Computed values

alpha-aluminum oxide, Cu(Al) center, charge 0, spin 1, about C3 symmetry, nucleus: Al with 6 O at 1.84 to 1.98 Å, 3.24 Å from the atom with the most spin, mean of 3 alike by PBEsol on HSE06 geometries (remark: the isotropic part lacks core polarization) => isotropic ²⁷Al hyperfine coupling a -1.31 MHz, axial ²⁷Al hyperfine coupling b (A∥ = a + 2b) 0.48 MHz
wurtzite aluminum nitride (space group #186), N(Al) center, charge -1, spin 1/2, about Cs symmetry, nucleus: Al with 4 N at 1.86 to 1.90 Å, 5.4 Å from the atom with the most spin, mean of 2 alike by DD-PBE0 on HSE06 geometries (remark: the isotropic part lacks core polarization) => isotropic ²⁷Al hyperfine coupling a 1.97 MHz, axial ²⁷Al hyperfine coupling b (A∥ = a + 2b) 0.21 MHz